Calculated properties

GGA-PBEsol run on TaSmNaKO5 (space group P4/nmm), Ag replacing Na, sublattice concentration 1/4 finished: unit-cell parameter a = 5.668 Å, c = 8.263 Å, mean distance between the dopant and its 5 nearest neighbours = 2.302 Å, relative change in volume per atom = 0.682 %